rev-vdW-DF2 predicts that Ga4 Ge1 Se7 (P-3m1) has a ΔH_f of -0.41 eV atom⁻¹.
OFR2 gives Ag1 Au3 In3 Sb2 (C2221) (remark: doubtful: it includes the strain energy of another functional's geometry) a ΔH_f of -0.12 eV atom⁻¹.
MACE-MPA-0 (machine-learned potential) predicts that Re7 Ta2 (P-3m1) has a ΔH_f of 0.03 eV atom⁻¹.
SevenNet-l3i5 (machine-learned potential) predicts that Ca2Co2Cu (Immm) (remark: doubtful: it relaxed to a cell whose proportions differ from the given one's by over 8%) has a ΔH_f of 0.06 eV atom⁻¹.
HSE gives Cr5 Ta4 V1 (P4/mmm) (remark: doubtful: it includes the strain energy of another functional's geometry) a ΔH_f of 0.47 eV atom⁻¹.
SevenNet-l3i5 (machine-learned potential) predicts that N1 O3 Sc4 (Pm-3m) has a ΔH_f of -2.70 eV atom⁻¹.
DFT-LDA gives Hg5 Se4 Sn1 Te2 (Pmm2) (remark: doubtful: it includes the strain energy of another functional's geometry) a ΔH_f of -0.04 eV atom⁻¹.
r²SCAN+D4 gives Br1 Sb1 Se1 (P63mc) a ΔH_f of -0.54 eV atom⁻¹.
MACE-MPA-0 (machine-learned potential) gives Au1 Ni8 Rh1 V2 (P-4m2) a ΔH_f of -0.07 eV atom⁻¹.
r²SCAN+rVV10 gives Cd1 Pb3 S2 Se2 (R3m) (remark: doubtful: it includes the strain energy of another functional's geometry) a ΔH_f of -0.69 eV atom⁻¹.
r²SCAN gives Cu7 Rh1 (P2/m) (remark: doubtful: it includes the strain energy of another functional's geometry) a ΔH_f of 0.02 eV atom⁻¹.
GGA-PBEsol predicts that Cl1 In1 Sc2 Se4 (C2/m) has a ΔH_f of -1.29 eV atom⁻¹.
SevenNet-0 (machine-learned potential) gives Ba3 Hf1 O9 Sc2 (P-3m1) a ΔH_f of -3.03 eV atom⁻¹.
PET-OMat-S (machine-learned potential) predicts that Ga8N7Sb (I-42m) has a ΔH_f of -0.20 eV atom⁻¹.
MS2 predicts that Br4 Cs1 F2 Tl1 V1 (I-4m2) (remark: doubtful: it includes the strain energy of another functional's geometry) has a ΔH_f of -1.73 eV atom⁻¹.
WC gives Pd2 Sn2 Y1 (I4/mmm) (remark: doubtful: it includes the strain energy of another functional's geometry) a ΔH_f of -0.66 eV atom⁻¹.
r²SCAN+rVV10 gives NbHfPt2Te8 (C2/m) a ΔH_f of -0.55 eV atom⁻¹.
optPBE-vdW gives Cr1 N1 Ti2 (P63/mmc) (remark: doubtful: it includes the strain energy of another functional's geometry) a ΔH_f of -0.80 eV atom⁻¹.
MACE-MPA-0 (machine-learned potential) gives ScPt2Ga (Cmcm) a ΔH_f of -1.04 eV atom⁻¹.
LAK predicts that Ge2 O3 Zn1 (P21/m) (remark: doubtful: it includes the strain energy of another functional's geometry) has a ΔH_f of -1.21 eV atom⁻¹.
vdW-DF2 gives Cu3 Ni2 Zr1 (P6/mmm) a ΔH_f of -0.18 eV atom⁻¹.
SevenNet-l3i5 (machine-learned potential) predicts that N7 Ti5 V1 Zr1 (R3m) has a ΔH_f of -1.63 eV atom⁻¹.
mBEEF predicts that Mg1 Pb3 Se4 (P-43m) has a ΔH_f of -0.60 eV atom⁻¹.
r²SCAN gives CuAu2In2 (P-3m1) a ΔH_f of -0.17 eV atom⁻¹.
GGA-PBEsol predicts that Ga3 N6 Sc2 Y1 (Cm) has a ΔH_f of -1.00 eV atom⁻¹.
GGA-PBEsol gives Be2Cd3Se3Te2 (R3m) a ΔH_f of -0.44 eV atom⁻¹.
MACE-MPA-0 (machine-learned potential) gives Ag5 Au3 (P2/m) a ΔH_f of -0.04 eV atom⁻¹.
r²SCAN predicts that Al2 Co2 Fe1 Hf1 Ir2 (P-4m2) (remark: doubtful: it includes the strain energy of another functional's geometry) has a ΔH_f of -0.73 eV atom⁻¹.
In experiments on Hg1 Se1 (sphalerite, F-43m), the formation enthalpy is -58.6 kJ/mol. DFT-LDA predicts that Hg1 Se1 (P63/mmc) has a ΔH_f of -0.11 eV atom⁻¹.
r²SCAN gives ordered Mg0.5Cd0.5Sn2O3 (Pm) (remark: doubtful: it includes the strain energy of another functional's geometry) a ΔH_f of -1.53 eV atom⁻¹.
optB88-vdW predicts that Au2 In1 Sn1 (R-3m) (remark: doubtful: it includes the strain energy of another functional's geometry) has a ΔH_f of -0.06 eV atom⁻¹.
r²SCAN-L gives Cs1 K1 Mg1 Pb1 (Ama2) a ΔH_f of -0.19 eV atom⁻¹.